α-cristobalite SiO2(101) with a single-silanol density of 4.9 nm⁻², band of the O-H stretch of weakly hydrogen-bonded OH bonded to Si (the higher in wavenumber of 2 such; 2 modes per cell) at the reacting site after the step O-H* + HfCp2Me2 → O-Hf(C5H5)2Me* + CH4, 1.6 nm² surface cell by r²SCAN+rVV10 (remark: such values missed their lab check in r2SCAN+rVV10; the product may have lower forms) → harmonic vibrational frequency of the band's lowest mode 3714 1/cm, ν̃_harm of the band's highest-wavenumber component 3727 1/cm, harmonic vibrational wavenumber for light polarised along the surface normal 3726 1/cm, harmonic IR band position for light polarized parallel to the surface 3720 1/cm
Si0.5Ge0.5(100) with every dimer's Si capped by OH and its Ge by H, the OH groups on alternate sides of the row, band of the Si-O stretch of OH bonded to Si (2 modes per cell) at the reacting site after the step O-H* + MoO2Cl2 → O-MoO2Cl* + HCl, 1.2 nm² surface cell by r²SCAN+rVV10 (remark: one random arrangement of the alloy; the product may have lower forms) → harmonic vibrational frequency of the band's lowest mode 829 1/cm, ν̃_harm of the band's highest-wavenumber component 833 1/cm
hydroxyl-covered (0001) face of alpha-Al2O3 with 15.3 bridged OH groups/nm², band of the antisymmetric deformation of CH3 bonded to Al (10 modes per cell) at the reacting site after the step O-SiMe3* + Al2Me6 → O-Al2Me5* + SiMe4 (earlier: SiMe3(NMe2) binds at O-H and loses NMe2 as HNMe2), 1.4 nm² surface cell by r²SCAN+rVV10 (remark: such values missed their lab check in r2SCAN+rVV10; the product may have lower forms) → harmonic vibrational frequency of the band's lowest mode 1437 1/cm, ν̃_harm of the band's highest-wavenumber component 1482 1/cm
β-Si3N4(0001) with 6.0 NH2 and 6.0 NH per nm², band of the skeletal bend at C bonded to O and Ru (mixed with the skeletal bend at Ru bonded to six C and N; 2 modes per cell) at the reacting site after the step Ru(dmbd)(CO)3 → Ru(dmbd)(CO)2* + CO (dmbd = 2,3-dimethylbutadiene), 1.5 nm² cell by r²SCAN+rVV10 (remark: such values missed their lab check in r2SCAN+rVV10; the product may have lower forms; less sure, as it couples to atoms that were held) → harmonic vibrational frequency of the band's lowest mode 465 1/cm, ν̃_harm of the band's highest-wavenumber component 492 1/cm